ωB97M-V/C-PCM//B3LYP-D4 with no outer waters gives the ligand substitution [Bi(H2O)8]³⁺ + C3H3N2⁻ → [Bi(C3H4N2)(OH)(H2O)5]²⁺ + 2 H2O in water (ligand, in any protonation state: imidazole) (remark: the same calculation in ωB97M-V/SMD missed its lab check) a log10 of the stability constant at 25 °C of 30.3.
r2SCAN+rVV10 predicts that w-AlN:Sc with Sc at 27.1% of cation sites ((0001) layer, -1% biaxial strain, one quasi-random Al35Sc13N48 structure, lowest polarization-inversion path found with no constraint on the path, 48 formula units) (remark: not checked against measurements) has a ferroelectric switching energy barrier of 81.8 meV per formula unit.
ωB97X-D3(BJ) predicts that gaseous HfCl3(Me-amd)⁺ (doublet, cation of: trichloro(N,N'-dimethylacetamidinato)hafnium) has a maximum Hirshfeld net spin (α − β) at any one chlorine centre of 0.01 and a Hirshfeld spin population on the N,N'-dimethylacetamidinato ligand of 0.97.
r2SCAN gives an O atom (bonded to 3 In; 2.57 Å from the defect) at an O vacancy holding two H (charge +2; as one H on metal and a hydroxyl; the missing O was bonded to 4 In; nearest metals In at 1.9 Å, In at 2.2 Å, In at 2.3 Å, In at 2.3 Å and Zn at 3.5 Å) in amorphous In-Zn oxide (In:Zn = 1:1) (remark: such values missed their lab check; a learned potential made the glass) an oxygen-17 quadrupolar coupling C_Q of -3.39 MHz and an electric field gradient asymmetry parameter of 0.64.
HISS predicts that N in an interstitial position (N_i) in β-Ga2O3 in C2/m, no. 12 (N↑ − N↓ equivalent to 1 μB at q = 0 and 0 μB at q = -1, higher-lying local minimum at q = 0) (remark: this method missed its lab check) has a (0/-) charge transition level above the VBM of 3.19 eV and a (0/-) charge transition level below the CBM of 2.20 eV.
rev-vdW-DF2 predicts that Mo(NH)Br3(ad) → MoNBr3(ad) + H(ad) on β-Mo2N(001) (Mo/N-terminated) (remark: this method missed its lab check; the program warned about an electronic state) has a reaction barrier measured from the adsorbed reactant of 1.00 eV.
r2SCAN gives CaF2 in Fm-3m, no. 225 (fluorite structure, (001)[110] shear, other stress components relaxed) (remark: past the first instability in r2SCAN) a min. Ca-F distance at max. stress (neighbors defined at zero strain) of 2.22 Å, a longest Ca-F distance at maximum stress among pairs that are neighbours in the undeformed lattice of 2.69 Å, a min. F-F distance at max. stress (neighbors defined at zero strain) of 2.66 Å and a length of the longest original F–F bond at the stress maximum of 2.99 Å.
ωB97M-V without VV10//ωB97X-D3(BJ) gives gaseous SnF2Br (name: bromodifluorotin) an electric dipole moment of 2.84 D.
HSE06 ΔSCF gives an O atom (bonded to 2 Si at 1.62 to 1.65 Å with an angle of 131°; 3.1 Å from the defect's centre; 1.5 Å into the amorphous SiO2 from the interface) at a Si dangling bond (backed by three Si, a centre of the Pb family) (charge 0; spin moment 1 μB; 0.9 Å into the Si from the interface) in a stack of SiO2/Si(001) under 1.5% biaxial compressive strain (remark: atoms' shifts narrowly missed their lab check; one small model of the interface; the mean of any spin-split line) a ΔBE (O 1s, same atom, with defect minus without) of -0.01 eV.
harmonic transition-state theory on r2SCAN+rVV10//rev-vdW-DF2 predicts that HCHO(ads) → CH2(ads) + O(ads) on Ir(111) at a F precoverage of 13.6 nm⁻² (A = 1.03 nm²) (remark: the same calculation in rev-vdW-DF2 missed its lab check on clean surfaces' barriers; the barrier may be too high, as the path starts above the reactants' lowest state; any barrier to entering the layer is left out) has a log10(sr) at 300 °C, with sr the reactive sticking coefficient without blocking by the layer of -1.3.
r2SCAN with HSE06 band edges gives a Re-for-Si substitution (Re_Si) in α-quartz SiO2 in P3221, no. 154 (remark: a charge may not be stable; a further charge may be stable) a q_min (lowest stable charge state) of -3 e.
r2SCAN gives an O atom (bonded to 1 Ga and 2 Zn; 2.93 Å from the defect) at interstitial H (charge -1; as a hydroxyl; nearest metals Zn at 2.5 Å, Zn at 2.5 Å, Zn at 3.2 Å, Ga at 3.6 Å and In at 3.6 Å) in reduced-density amorphous InGaZnO4 (ρ = 4.75 g cm⁻³) (remark: such values missed their lab check; a learned potential made the glass; metals trap two of the electrons, and in HSE06 such forms are almost never as stable as charge +1) an oxygen-17 quadrupolar coupling C_Q of 5.58 MHz and an electric field gradient asymmetry parameter of 0.55.
r2SCAN on r2SCAN+rVV10 geometries gives intact adsorbed InCl3 on NH2- and NH-covered beta-phase Si3N4(0001) (6.0 and 6.0 per nm², respectively) (areal coverage of 0.67 per square nanometer) an adsorbate-induced VL shift vs. the surface before adsorption of 1.42 eV.
CCSD(T)//ωB97X-D3(BJ) predicts that the dipolar dissociation (DD) channel e⁻ + GeH2(C2H4) → H⁻ + [GeH(C2H4)]⁺ + e⁻ (gas phase) (remark: not checked against measurements) has a thermochemical reaction threshold ΔE(0 K) of 9.12 eV.
r2SCAN+rVV10 predicts that polar o-Hf0.5Zr0.5O2 with 6.25% of the cations replaced by Ba and 3.12% of the O sites left vacant as compensation ((001) film, εxx = εyy = -2%, single SQS cell (Hf15Zr15Ba2O62)) has a volume per cation site of 33.24 Å³, an avg. polar displacement of anions vs. ideal fluorite lattice sites of 0.315 Å and an average biaxial film stress σf (compressive negative) of -8.6 GPa.
transition-state theory on rev-vdW-DF2//r2SCAN+rVV10 gives the reaction Ru(tmm)(CO)3 → Ru(tmm)(CO)2* + CO* (Ru(tmm)(CO)3 = tricarbonyl(trimethylenemethane)ruthenium) at a full inhibitor layer of benzenethiol (bound by PhSH → C6H5* + S* + ½ H2; 1.9 per nm²) on clean Ru(0001) (surface cell area 1.57 nm², p = 10 Pa) (remark: not checked against measurements; from a constrained structure, not a true saddle; the inhibitors move aside, over an unknown barrier; the top may be a constrained point on the way into the layer; with estimated vibrations) a log10 of the site-normalised net rate (s⁻¹) at 150 °C, parallel reactions not considered of -10.0, a log10 of the site-normalised net rate (s⁻¹) at 250 °C, parallel reactions not considered of -8.2 and a log10 of the site-normalised net rate (s⁻¹) at 350 °C, parallel reactions not considered of -7.0.